Within r²SCAN+rVV10, ZrCuSiAs-type LaMnAsO in P4/nmm is found to have a largest atomic moment of 3.88 μB, a magnetisation of 0.00 T and a lead of parallel spins over the best other order of -486 meV per magnetic atom. Experimentally, it has an ordered moment of 3.34 μB (ZrCuSiAs type, for Mn, neutron scattering). cubic perovskite LaAlO$_3$ was studied in r2SCAN meta-GGA, where its density equals 6.54 g/cm³, its energy above competing phases equals -67 meV/atom and its cohesive energy equals 6.82 eV/atom. As measured, LaAlO3 (pseudocubic perovskite, R-3c) has a density of 6.51 g/cm³ (single crystal, 298 K). The (110) surface plane of tetragonal SrHfO$_3$ in I4/mcm, #140 was studied in HSE06, with the vacuum from r²SCAN, where its ionisation energy by HSE06 equals 5.97 eV and its electron affinity by HSE06 equals 0.25 eV. RaFe$_2$AsP in I4mm, #107 was studied in r2SCAN meta-GGA, where its volume equals 21.4 Å³ per atom.